Simulation summary

When Cu3ScIn2O6 (C2/m) is calculated with AM05 (remark: doubtful), the harmonic average of the effective mass of holes over crystal directions is 3.127 m_e.
When W2Mo3S2Se8 (Cm) is calculated with r2SCAN+D3(BJ)-ATM, the harmonic average of the effective mass of holes over crystal directions is 0.872 m_e.
We ran r2SCAN+SOC on Sc2S2Te (Immm) and found that its harmonic average of the effective mass of holes over crystal directions is 0.298 m_e.
We ran HSEsol on CuHg2AlS4 (I-4) and found that its harmonic average of the effective mass of holes over crystal directions is 0.387 m_e.